DFT results

Task: estimate the DFT-r2SCAN result for BeO (space group P63mc) (wurtzite structure, in shear on (0001) along [1-100], other stresses relaxed).
Answer: linear-elastic shear modulus 147 GPa